DFT results

r2SCAN predicts that Fe$_{14}$MnSi in Pm$\bar{3}$m, cubic has an E$_f$ of -0.04 eV atom⁻¹.
r2SCAN gives neutral V$_{\mathrm{O}}$ in Pa$_3$LiO$_8$ in Pm$\bar{3}$m, cubic (O-rich limit) a defect formation enthalpy ΔH$_f$ of 5.31 eV.